Computed values

Task: estimate the scalar-relativistic MP2 result for the Be–Cr pair (neutral atoms, isolated) (pair energy minus the sum of the isolated-atom energies, lowest state found) (remark: not checked against measurements).
Answer: interaction energy at a separation of 0.3 Å 895.9 eV, interaction energy at a separation of 0.35 Å 612.4 eV, interaction energy at a separation of 0.4 Å 435.5 eV, interaction energy at a separation of 0.45 Å 320.6 eV, interaction energy at a separation of 0.5 Å 242.3 eV and interaction energy at a separation of 0.6 Å 143.2 eV

Task: estimate the r²SCAN result for a single N-for-O substitution in a low-density model of amorphous InGaZnO4 at 5.53 g/cm³ (threefold O site in the pristine host, with Zn at 1.96 Å and In at 2.05 and 2.07 Å) (remark: a learned potential made the glass; not checked against measurements, and a related check on crystals missed; a single hole may be bound too weakly; one site in one model; includes a lasting rearrangement of the glass; the holes would rather be in the valence band).
Answer: U_eff 0.98 eV

Q: What does PBE0-D3(BJ)/SMD//B3LYP-D4 with 12 explicit outer waters give for the reaction [AlCl(H2O)5]²⁺(aq) + Cl⁻(aq) ⇌ [AlCl2(H2O)4]⁺(aq) + H2O (remark: the same calculation in ωB97M-V/SMD missed its lab check; the method's mean absolute error on like measurements is 2.2 log units; a structure keeps a stray imaginary mode)?
A: The lg K for complex formation at 25 °C is -5.9.

Q: What does ωB97X-D3(BJ) give for gaseous AlMe2(iBu) (name: isobutyldimethylaluminium)?
A: The Hirshfeld charge of the aluminum atom is 0.56 e, the net charge on each methyl ligand from Hirshfeld population analysis is -0.20 e and the Hirshfeld charge on the isobutyl ligand is -0.17 e.

Task: estimate the PBE0-D3(BJ)//ωB97X-D3(BJ) result for e + SbBr → Sb+ + Br- + e (ion-pair production, gas phase) (remark: not checked against measurements; an atom's spin-orbit lowering may be too small).
Answer: thermodynamic threshold (T = 0 K) 8.19 eV

Task: estimate the ωB97M-V//ωB97X-D3(BJ) result for gaseous SiFBr3 (name: tribromofluorosilane).
Answer: proportion of Br 4p character in the vertically ionised molecular orbital 100 % and root-mean-square orbital radius r_rms of the electron removed by vertical ionization 2.4 Å

Task: estimate the B3LYP-D4/C-PCM with 12 explicit outer waters result for [Ta(C4H3O6)(OH)3]− in water (octahedral, singlet, ligand bound by 1 alcohol O and 2 carboxyl O, protonated at alcohol O; ligand, in any protonation state: L-tartrate).
Answer: mean bond length from Ta to the ligand's alcohol O 2.011 Å, mean coordination bond length ⟨Ta–O(carboxyl)⟩ 2.195 Å, ⟨r(Ta–O_OH)⟩ 1.909 Å, total number of HBs donated to the outer solvating waters 3 and number of hydrogen bonds accepted from outer-sphere water molecules 8

Task: estimate the RPBE//r2SCAN+rVV10 result for the etch step *HfF4 + *O + HF(g) + H2O(g) → *HfF4-F + *O-H + H2O(g) (HF splitting its H-F bond over HfF4 and O, with H2O as the proton's relay) on am-HfO2 with 6.7 F per nm² of surface (site with one Hf atom initially bonded to three O (1.96, 2.03, 2.03 Å) and four F (2.16, 2.18, 2.25, 2.43 Å), 1.19 nm² surface cell) (remark: not checked against measurements; a barrierless path may exist; a higher saddle may lie on the way; one patch of a glass that a learned potential made; one site of one small amorphous model; other bonds change too; the saddle covers only a later part of the step; the surface is metastable, as it has a lower form).
Answer: overall barrier including desorption (largest rise from any state to a later one) 0.24 eV

Task: estimate the ωB97X-D3(BJ) result for gaseous V(O)H3⁺ (doublet, rearranged, cation of: trihydridooxovanadium) (remark: lacks the spin-orbit correction).
Answer: ZPE 0.732 eV, lowest vibrational frequency in the harmonic approximation 159 1/cm and harmonic wavenumber of the highest-frequency mode 3969 1/cm

Q: What does r2SCAN+rVV10 give for octafluorocyclobutane adsorbed on bare β-Ga2O3(010) (molecularly adsorbed at 0.73 per nm²) (remark: the surface is metastable, as it has a lower form)?
A: The shortest bond from adsorbate F to surface Ga is 2.31 Å and the maximum change in C–F bond length upon adsorption is -0.018 Å.

Q: What does PBEsol on HSE06 geometries give for Sb on N's site in beta-Si3N4 (space group P63/m) (charge -3, spin 1/2, on the N site with 3 Si at a mean 1.74 Å, about C1 symmetry, nucleus: Si with 3 N at 1.78 to 1.84 Å and 1 Sb at 2.49 Å, 2.49 Å from the atom with the most spin) (remark: this charge is never the stable one; the isotropic part lacks core polarization)?
A: The isotropic hyperfine constant a(²⁹Si) is -125 MHz and the A_dip(²⁹Si) (A∥ = A_iso + 2A_dip) is -11.8 MHz.

Task: estimate the r2SCAN+rVV10 on rescaled r2SCAN geometries result for C interstitial migration in W (space group No. 229) (remark: the same calculation in r2SCAN missed its lab check on diffusivities).
Answer: migration barrier for 3D diffusion without ZPE correction 1.64 eV and activation energy for three-dimensional migration including r2SCAN zero-point energy 1.60 eV

Q: What does harmonic transition-state theory on RPBE//rev-vdW-DF2 give for the dissociation of adsorbed SiF4 into adsorbed SiF3 and F on Ru(0001) (remark: DFT didn't follow the whole path)?
A: The log10 of the backward rate constant in site⁻¹ s⁻¹ at 300 °C and unit coverages is 7.8 and the log10 of the reaction probability per incident gas molecule at 300 °C is -13.1.

Task: estimate the r2SCAN + spin-orbit coupling result for Al6Re (space group No. 63) (r²SCAN meta-GGA geometry, axes labelled c, a, b from longest to shortest).
Answer: ballistic conductance per unit area across the (001) plane 0.308 ×10¹⁵ S/m², ballistic conductance per unit area across the (100) plane 0.193 ×10¹⁵ S/m², ballistic conductance per unit area across the (010) plane 0.276 ×10¹⁵ S/m², ballistic conductance per unit area across the (110) plane 0.236 ×10¹⁵ S/m², ballistic conductance per unit area across the (101) plane 0.243 ×10¹⁵ S/m² and ballistic conductance per unit area across the (011) plane 0.279 ×10¹⁵ S/m²

Task: estimate the B2GP-PLYP-D3(BJ)//ωB97X-D3(BJ) result for the gas-phase dissociative electron attachment e⁻ + Si(CF3) → Si⁻ + CF3 (remark: not checked against measurements).
Answer: thermodynamic threshold (T = 0 K) 1.50 eV

Task: estimate the RPBE//rev-vdW-DF2 result for Al(CH3)3Cl adsorbed on Al-terminated Al3Ta(110) (remark: the same calculation in rev-vdW-DF2 missed its lab check).
Answer: formation energy relative to Al(s), CH4(g), HCl(g) and H2(g) 0.65 eV

Q: What does r2SCAN-D4//ωB97X-D3(BJ) give for gaseous Hf(SiMe3)(OMe)3 (name: trimethoxo(trimethylsilyl)hafnium) (remark: not checked against measurements; the ion is at best metastable; a dipole-bound anion wouldn't show in this basis)?
A: The adiabatic electron affinity is -0.29 eV.

Q: What does r2SCAN-D4//ωB97X-D3(BJ) give for the gas-phase ion-pair formation e⁻ + Si(allyl)F3 → Si(allyl)F2⁺ + F⁻ + e⁻ (remark: not checked against measurements)?
A: The thermodynamic threshold (T = 0 K) is 10.81 eV.

Q: What does PBE0-D3(BJ) give for the gas-phase reaction GeMe3(NEtMe) → GeMe3(NHMe) + C2H4?
A: The transition-state imaginary wavenumber (magnitude) is 996 1/cm, the transition-state C-H bond length (bond being broken) is 1.707 Å, the transition-state N-C bond length (bond being broken) is 1.552 Å and the TS N-H bond distance (bond being made) is 1.146 Å.

Q: What does r2SCAN+rVV10 give for Nb/graphene (single adatom) (remark: functionals disagree on its spin)?
A: The nearest-neighbor C distance at the lowest-energy site is 2.37 Å, the adsorption height at the most stable site, measured from the clean surface's topmost atom is 1.99 Å, the q_Bader at the most stable adsorption site is 0.68 e and the magnitude of the adatom's Hirshfeld magnetic moment (spin only) at the lowest-energy site is 3.48 μB.

Task: estimate the r²SCAN result for interstitial H near the interface of Si3N4 on the polar faces of Al0.25Ga0.75N (1.4 Å into the amorphous Si3N4 from interface 1, the metal face, (0001), of Al0.25Ga0.75N against Si3N4, bonded to 1 N at charge +1, bonded to 1 Si at charge -1, Fermi level at the VBM of Al0.25Ga0.75N, against H2 molecules) (remark: one site in one model; the H stays a proton, with its electrons on the stack's own atoms; not checked against measurements).
Answer: formation energy (q = 0) 1.10 eV

Task: estimate the HSE06 on r2SCAN geometries result for an O atom (neighbours Ga at 1.86 Å (which has 4 O), Zn at 1.95 Å (3 O), Zn at 2.00 Å (4 O), Zn at 2.02 Å (4 O); 3.37 Å from the defect) at an O vacancy (charge +1; the missing O was bonded to 4 Zn; nearest metals Zn at 1.8 Å, Zn at 1.9 Å, Zn at 2.4 Å, Zn at 3.0 Å and Zn at 3.1 Å) in amorphous GaZnO_x (Ga/Zn = 1/5) (remark: a learned potential made the glass; this form is never the stable one in HSE06).
Answer: s-orbital spin population in the atom's PAW sphere 0.004 electrons and p-orbital spin population in the atom's PAW sphere 0.033 electrons

Q: What does HSE06 + Boltzmann transport with a constant mean free path give for LuZn12 (space group No. 139) (structure optimized with r2SCAN) (remark: not checked against measurements)?
A: The three-axis average of the transverse orbital MR at a field-mean free path product of 100 T nm is 3.1 %, the three-axis average of the transverse orbital MR at a field-mean free path product of 1000 T nm is 75 %, the longitudinal orbital magnetoresistance Δρ/ρ at Bℓ = 100 T nm, averaged over three axes is 1.9 % and the longitudinal orbital magnetoresistance Δρ/ρ at Bℓ = 1000 T nm, averaged over three axes is 32 %.

Task: estimate the LAK result for Ir4Si5 (space group No. 11) (r²SCAN meta-GGA geometry, axes labelled c, a, b from longest to shortest).
Answer: Fermi velocity averaged over the Fermi surface 7.49 ×10⁵ m/s

Task: estimate the r2SCAN+rVV10 result for polar orthorhombic (Pca21) ZrO2 with Be on 3.12% of the cation sites and compensating vacancies on 1.56% of the O sites ((001) film at +2% biaxial strain, one quasi-random Zr31BeO63 cell) (remark: not checked against measurements).
Answer: direction-averaged clamped-strain static permittivity 29.9, clamped out-of-plane dielectric constant of the film (static) 34.5, average high-frequency dielectric constant ε_∞ 4.95, static dielectric constant for E ∥ a (long axis), clamped cell 23.5, strain-clamped static dielectric constant ε_bb 31.9 and static dielectric constant along the polar c axis at fixed strain 34.5

Task: estimate the scalar-relativistic r2SCAN result for the La–Hf pair (neutral atoms, isolated) (spin treatment: unrestricted, state: lowest found).
Answer: ⟨S²⟩ at 0.9 Å 0.76, ⟨S²⟩ at 1 Å 0.76, ⟨S²⟩ at 1.1 Å 0.76, ⟨S²⟩ at 1.2 Å 3.76, ⟨S²⟩ at 1.3 Å 3.76 and ⟨S²⟩ at 1.4 Å 3.76

Q: What does r2SCAN on r2SCAN+rVV10 geometries give for the reaction Si-O + H2O → Si-OH + H-O of one molecule with one Si-O bond in Zn2SiO4 glass (for one 1.62 Å Si–O bond chosen for a low-energy transition state, attacked Si bonded to 4 O, leaving O bonded to 1 Si and 2 Zn at 95° and 142° to that bond) (remark: barely checked against measurements; a learned potential made the glass; other bonds change too; probably about 0.2 eV too low, to judge by coupled cluster on molecules; the search is unsure in glasses with a metal; includes the molecule's move from another atom, where it may react more easily; the attacked bond doesn't fully break)?
A: The activation barrier ΔE‡ referenced to the molecule's most stable precursor state at the bond is 0.66 eV.

Task: estimate the r2SCAN on r2SCAN+rVV10 geometries result for the reaction Si-N + HF → Si-F + H-N of one molecule with one Si-N bond in Si4O5N2 glass (one bond selected for low E_TS, r = 1.62 Å, CN(attacked Si) = 4 N, CN(leaving N) = 2 Si, θ(Si–N–Si) = 142°) (remark: not checked against measurements; a learned potential made the glass).
Answer: initial-state energy (molecule next to the bond) referenced to the free gas and the bare glass -0.42 eV

Task: estimate the LDA on r2SCAN+rVV10 geometries result for a free-standing ZrO2 slab (parent phase: polar orthorhombic Pca21, orientation: (111), cation layers: 5) (polar axis ∥ c, double-sided NH3 adsorption at 1 per 46 Å² per face) (remark: not checked against measurements; includes the effect of the field from its faces' net charge).
Answer: slab energy in excess of the bulk crystal and free NH3 at 0 K, divided by the total area of both surfaces 0.944 J m⁻², energy with respect to the bulk monoclinic (P21/c) phase and isolated NH3 at 0 K 309.8 meV per cation and ΔE per adsorbed NH3 with respect to the clean film (negative when adsorption is favored) -1.684 eV

Task: estimate the r2SCAN+rVV10 result for the reaction Si-CH3 + NH3 → Si-NH2 + CH4 of one molecule with one Si-CH3 bond in hydrogenated amorphous silicon carbonitride (SiCN:H) with 39% H (modelled as Si36N22C28H54) (at one 1.87 Å bond picked as typical, with the attacked Si bonded to 2 N and 2 C, and the leaving C to 3 H and 1 Si at angles of 110°, 111° and 113° to the bond, in the product) (remark: the glass is a bond-switching model).
Answer: q_Bader(attacked Si) 3.02 e and net atomic charge of the molecule's N from Bader analysis -1.61 e

Q: What does PBEsol ΔSCF on r2SCAN+rVV10 geometries give for a C atom (in C6H15HfO3; bonded to 3 H and C; one of 4 alike) of the adsorbed product of the step O-Hf(OiPr)3* + H2O → O-Hf(OH)(OiPr)2* + iPrOH (earlier: Hf(OiPr)4 monomer binds at O-H and loses OiPr as iPrOH) on α-cristobalite SiO2(101) with 4.9 single silanols per nm² (coverage 0.61 per nm²) (remark: its lab check passed, but had no case like this; the product may have lower forms)?
A: The carbon 1s ionisation energy referred to the adsorbate-free surface's vacuum level after calibration against a single measured line is 290.02 eV.

Task: estimate the LC-ωPBE result for a Si DB (SiO2≡Si•) near the SiO2/strained Si0.75Ge0.25(110) interface (Si0.75Ge0.25 lattice-matched to Si) (1.4 Å into the amorphous SiO2 from interface 1, total charge 0, reaction: Si• + NH3 → Si-NH2 + H) (remark: one path at one site in one model; the released atom ends up bonded, not free; an end point may not be fully relaxed; not checked against measurements).
Answer: relative energy of the initial state (zero: separated neutral dangling bond and NH3 gas molecule) 0.43 eV